A Ga atom (bonded to 4 O; 2.36 Å from the defect) at an O vacancy (charge +2; the missing O was bonded to 1 In, 1 Ga and 2 Zn; nearest metals Zn at 1.9 Å, Ga at 2.4 Å, Zn at 2.5 Å, In at 2.6 Å and Ga at 3.4 Å) in amorphous InGaZnO4 was studied in HSE06 on r2SCAN geometries (remark: such values missed their lab check; a learned potential made the glass; includes a lasting rearrangement of the glass), where its quadrupole coupling C_Q of ⁷¹Ga equals 19.1 MHz.